{"formula": "K4Pd2H6BrCl", "sg": "No. 44", "xc": "PET-OMat-S (machine-learned potential)", "formation energy [eV/atom]": -0.62}
{"formula": "Mg2VI6", "sg": "No. 12", "case": "freestanding sheet, 1 layer", "xc": "rVV10", "formation energy [eV/atom]": -1.12}